First-principles data

Task: estimate the r2SCAN meta-GGA result for monoclinic calcium pyroantimonate (space group P21).
Answer: mean electron effective mass 0.56 electron masses

Task: estimate the r2SCAN meta-GGA result for orthorhombic Ba1 Ge1 Na2 S1 Se3 (space group Cmc21).
Answer: mean electron effective mass 0.50 electron masses

Task: estimate the DFT (PBEsol) result for tetragonal Cs1 Nb1 O4 Rb2 (space group I-42m) (remark: without LO-TO splitting).
Answer: highest zone-center phonon frequency 783 cm⁻¹

Q: What does HSE06 hybrid DFT give for orthorhombic Ag2 Bi1 In4 S4 Sb1 (space group C222)?
A: The volume is 28.5 Å³ per atom.